Computed values

Cl3I (space group P-1), pressure: 4 GPa
functional: rVV10
frequency of the lowest Γ-point optical mode (negative values denote imaginary frequencies): 58.89 cm⁻¹

YAuZn2Ga (space group I-4m2)
functional: HSE06
remark: without LO-TO splitting
highest optical phonon frequency at Γ: 245 cm⁻¹

K4SnGeSe2Te2 (space group Pm)
functional: BEEF-vdW
E_f: -0.83 eV atom⁻¹

LaSc3 (space group P-6m2)
functional: PBEsol
remark: without LO-TO splitting
highest optical phonon frequency at Γ: 213 cm⁻¹